Calculated properties

## gaseous HfCl3(OPh), name: trichloro(phenoxo)hafnium
ωB97M-V//ωB97X-D3(BJ) results
remark: not checked against measurements
vertical ionisation energy (VIE): 8.91 eV
adiabatic ionization energy: 8.47 eV
vertical electron affinity: 0.11 eV
EA (adiabatic): 0.93 eV
first VDE of the corresponding monoanion: 2.31 eV

## hafnon (HfSiO4), vacancy-hydrogen pair (V_Hf–H_i), charge 0, spin 1/2, about C1 symmetry, nucleus: Hf with 8 O at 2.11 to 2.26 Å, 4.59 Å from the atom with the most spin
PBEsol on HSE06 geometries results
remark: this charge is never the stable one; the isotropic part lacks core polarization
¹⁷⁷Hf Fermi contact hyperfine interaction: -1.76 MHz
axial hyperfine constant b of hafnium-177 with A∥ = a + 2b: -0.08 MHz

## amorphous phase of InGaZnO4 (270 K/ps quench), O atom (neighbours Zn at 2.00 Å (which has 4 O), Zn at 2.00 Å (4 O), In at 2.11 Å (4 O), In at 2.16 Å (5 O); 2.52 Å from the defect) at an O vacancy holding one H (charge +1; as H on metal; the missing O was bonded to 1 In, 1 Ga and 1 Zn; nearest metals Ga at 2.0 Å, In at 2.1 Å, Zn at 2.7 Å, In at 3.1 Å and Ga at 3.4 Å)
LAK ΔSCF on r²SCAN geometries results
remark: not checked against measurements; a learned potential made the glass; without the cell's charged background, about 0.2 eV higher per unit of positive charge
O 1s XPS binding energy shift vs. the mean over O atoms in the defect-free film: 0.48 eV

## amorphous InGaZnO_x (In/Ga/Zn molar ratio 5/1/6), Zn atom (bonded to 4 O; to 5 O without the defect; 2.39 Å from the defect) at an O vacancy (charge +2; the missing O was bonded to 2 In and 2 Zn; nearest metals Zn at 2.0 Å, Zn at 2.4 Å, In at 2.4 Å, In at 2.7 Å and Zn at 3.0 Å)
HSE06 on r²SCAN geometries results
remark: such values missed their lab check; a learned potential made the glass
zinc-67 quadrupolar coupling C_Q: 46.9 MHz

## SiH2F2 adsorbed on Ni/Si-terminated NiSi(010) (axes b < a < c)
r²SCAN+rVV10//rev-vdW-DF2 results
remark: the same calculation in rev-vdW-DF2 missed its lab check
chemisorption or physisorption energy (negative if bound): -1.06 eV
formation energy relative to HF(g), SiH4(g) and H2(g): -3.66 eV

## pair of neutral He and Na atoms in vacuum, lowest electronic state found, relative to the separate atoms
scalar-relativistic CCSD(T) results
remark: not checked against measurements
interaction energy at a separation of 0.25 Å: 359.9 eV
interaction energy at a separation of 0.3 Å: 243.1 eV
interaction energy at a separation of 0.35 Å: 173.3 eV
interaction energy at a separation of 0.4 Å: 129.8 eV
interaction energy at a separation of 0.45 Å: 101.7 eV
interaction energy at a separation of 0.5 Å: 82.40 eV

## Ir(111) (clean surface), surface Ir atom (bonded to 9 Ir, and to Mo of the adsorbate; 0.2 Å above the adsorbate-free surface's top heavy atom) beside the adsorbed product of the step MoF6 → MoF5* + F*, coverage 0.98 per nm²
r²SCAN+rVV10 results
remark: the product may have lower forms
d_min(Ir–Ir): 2.70 angstrom
Ir-Ir bond length (max): 2.85 angstrom
d(Ir–Mo_ads): 2.32 angstrom

## Ti5Si3 (space group P6_3/mcm), copper interstitial (Cu_i)
optB86b-vdW on r²SCAN geometries results
remark: not checked against measurements
solution energy of Cu relative to bulk Cu: 1.19 eV

## Ru(0001) with its terrace covered by 4.0 Cl per nm², etch step *RuO + *Cl → RuOCl(g) (the Ru is an adatom, and takes Cl from the terrace), 1.01 nm² cell
r²SCAN+rVV10 results
remark: not checked against measurements; a higher saddle may lie on the way; the product is barely a minimum
transition-state energy relative to the adsorbed products: 0.01 eV

## single Sn vacancy in a freestanding SnO monolayer
dielectric-dependent range-separated hybrid r²SCAN results
remark: the defect holds the carrier little better than the perfect sheet does; the same atoms are lower as another defect; an unsure charge correction; such values missed their lab check
ε(2+/1+) − E_v: 0.51 eV
E_c − ε(2+/1+): 5.11 eV
(+2/+1) charge transition level relative to the vacuum level: -6.54 eV

## non-crystalline SiO2 carrying 4.1 OH per nm² of surface, O atom (bonded to Mo) of intact adsorbed MoOCl4, coverage 0.69 per nm²
HSE06 ΔSCF on r²SCAN+rVV10 geometries results
remark: its lab check passed, but had no case like this; one small patch, and a learned potential made the glass; the surface is metastable, as it has a lower form
oxygen 1s ionisation energy referred to the adsorbate-free surface's vacuum level after calibration against a single measured line: 538.14 eV
ΔE_B(O 1s) relative to the substrate line: -0.03 eV

## borosilicate glass with 4 B per 15 Si and one extra Cu atom, charge +1, mean over cells
DD-PBE0 on r²SCAN geometries results
remark: not checked against measurements; the glass is a bond-switching model
ΔE‡ for 10 Å migration from the lowest-energy site: 0.76 eV

## bare (0001) surface of α-Al2O3, ordered monolayer of the sulfonic acid C12H26O3S (R-SO3H → RSO3* + H*, R = dodecyl, H* on a surface anion), 3.41 molecules per nm², 2 per cell
rev-vdW-DF2 results
remark: not checked against measurements
per-molecule reaction energy ΔE_r (from the uncoated surface and gaseous reactant, ΔE_r < 0 favorable): -3.82 eV
area-normalized reaction energy with respect to the uncoated substrate and the vapor (negative values favorable): -13.0 eV/nm²

## H2O on an initially clean (10-10) surface of AlN, coverage 1.08 per nm², reacted: split into OH (on Al) and H (on N), 1 O-H bond opened
RPBE-D3//r²SCAN+rVV10 results
remark: not checked against measurements
adsorption energy of the reacted state relative to the gas-phase molecule (negative if exothermic): -2.86 eV

## a 3-atom W cluster on β-Si3N4(10-10) with 4.5 NH2 and 4.5 NH per nm², unreacted with the surface
r²SCAN+rVV10 results
remark: this method missed its lab check; may include a change of the surface itself; rests on an intact structure that is metastable against reacting with the surface; the flat form isn't level
energy of the heaped or upright form less the flat-lying form: -0.58 eV

## diamond-cubic Ge, copper interstitial (Cu_i), charge +1
r2SCAN results
remark: rough, as an atom is too loosely held to be harmonic
harmonic copper–germanium stretch constant for the 6 closest germanium atoms: 3.3 eV/Å²

## wurtzite ZnO (space group P6_3mc), arsenic substitutional on oxygen (As_O), charge -1
r2SCAN results
As displacement from the ideal lattice site: 0.04 angstrom

## pair of neutral Na and W atoms in vacuum, lowest electronic state found, the interaction energy over the bare nuclei's repulsion
scalar-relativistic r²SCAN results
remark: not checked against measurements
screening function of the repulsive pair potential at 0.25 Å: 0.166
screening function of the repulsive pair potential at 0.3 Å: 0.127
screening function of the repulsive pair potential at 0.35 Å: 0.0983
screening function of the repulsive pair potential at 0.4 Å: 0.0778
screening function of the repulsive pair potential at 0.45 Å: 0.0625
screening function of the repulsive pair potential at 0.5 Å: 0.0505

## otherwise H-covered Si(110), band of the bend of SiH bonded to Si (mixed with the bend of SiH bonded to three Si; one mode per cell) at the reacting site after the step SiH2CH3* → SiH* + CH4(g) (at two bonded surface atoms (Si-SiH2CH3 and Si-H)), 1.3 nm² cell
r²SCAN+rVV10 results
remark: not checked against measurements; this method's intensities are noisy on Si and Ge, and weak ones by twofold or more; the product may have lower forms
IR intensity per cell with the field normal to the surface: 0.3 km/mol

## gas-phase abstraction Ni(tmeda)Cl2 + SiH3 → Ni(tmeda)Cl + SiH3Cl, tmeda: tetramethylethylenediamine
PW6B95-D3(BJ)//ωB97X-D3(BJ) results
remark: the same calculation in ωB97M-V missed its lab check on transition metals' reaction enthalpies
enthalpy change of the reaction at 298 K: -108.6 kJ mol⁻¹

## gaseous PBr3, name: phosphorus tribromide
ωB97M-V//ωB97X-D3(BJ) results
weight of P-centered 3p orbitals in the relaxed anion's excess-electron orbital: 61 %
weight of Br-centered 4p orbitals in the relaxed anion's excess-electron orbital: 35 %
r.m.s. radius of the attached electron's orbital in the geometry-optimised anion: 2.0 angstrom

## amorphous InGaZnO_x (In/Ga/Zn molar ratio 3/1/2), Zn atom (bonded to 4 O; to 5 O without the defect; 2.69 Å from the defect) at interstitial H (charge -1; as a hydroxyl; nearest metals Zn at 2.3 Å, Ga at 2.4 Å, Zn at 2.7 Å, In at 2.8 Å and Ga at 2.8 Å)
r2SCAN results
remark: such values missed their lab check; a learned potential made the glass; it may ionize in a larger cell; metals trap two of the electrons, and in HSE06 such forms are almost never as stable as charge +1; includes a lasting rearrangement of the glass
zinc-67 quadrupolar coupling C_Q: 19.5 MHz
η (EFG): 0.43

## amorphous In2O3, In atom (bonded to 5 O and 1 H; to 6 O without the defect; 1.92 Å from the defect) at an O vacancy holding one H (charge -1; as H on metal; the missing O was bonded to 3 In; nearest metals In at 1.8 Å, In at 1.9 Å, In at 2.2 Å, In at 3.5 Å and In at 3.5 Å)
LAK on r²SCAN geometries results
remark: such values missed their lab check, which had only other elements; a learned potential made the glass; it may ionize in a larger cell; metals trap two of the electrons, and in HSE06 such forms are almost never as stable as charge +1
¹¹⁵In quadrupole coupling C_Q (eQV_zz/h): -145 MHz

## Σ5 (310)[001] symmetric tilt grain boundary in fluorite CoSi2
LAK + Landauer transport results
remark: the same calculation in r2SCAN missed its lab check on pure metals' clean boundaries; a lower structure may exist
RA product: 2.48 fΩ m²
average reflection probability R: 66.1 %
areal Landauer conductance: 0.2665 ×10¹⁵ S/m²